Simulation summary

As$_{2}$Cd$_{2}$PSbSi$_{2}$ (No. 5)
functional: HSE12s
calculated E$_{gap}$: 1.29 eV

F$_{2}$InLuO$_{2}$ (No. 7)
functional: HSE06
calculated E$_{gap}$: 3.67 eV

GeIBr2 (C2/m), at 6 GPa
functional: HSE06+D3
calculated E$_{gap}$: 2.77 eV

CGe$_{3}$Si$_{2}$Sn$_{2}$ (No. 38), at 2 gigapascals
functional: r2SCAN
calculated E$_{gap}$: 0.00 eV